DFT results

InGa2CrS6 (indium gallium chromium sulfide) [C2/c] by r²SCAN => electron density of states mass 3.9 m_e, effective density of conduction states at 300 K 2e+20 per cm³, distance to the next conduction band of its spin 0.14 eV, hole mass 1.9 m_e, hole density of states mass 5.9 m_e, effective density of valence states at 300 K 3.6e+20 per cm³